Computed values

Q: What does DFT-PBEsol give for KSr2InBr6 in R3?
A: The direction-averaged hole mass mh (harmonic mean) is 6.528 mₑ, the Hill shear modulus is 5.27 GPa, the VRH-averaged elastic modulus E is 14.44 GPa, the C11 is 28.68 GPa and the C12 is 19.09 GPa.

Q: What does DFT-HSE06 give for tetragonal Fe-Co compound Fe2Co in I4/mmm (P = 12 GPa)?
A: The volume per atom is 11 Å³/atom.

Q: What does DFT-PBEsol give for trigonal InAl2P2Sb in P3m1?
A: The formation energy from the elements is -0.2 eV per atom.

Task: estimate the DFT-r2SCAN result for trigonal strontium aluminum carbide SrAl2C2 in P-3m1.
Answer: direction-averaged hole mass mh (harmonic mean) 0.458 mₑ, Hill shear modulus 108.4 GPa, VRH-averaged elastic modulus E 251.1 GPa, C11 275.6 GPa and C12 45.62 GPa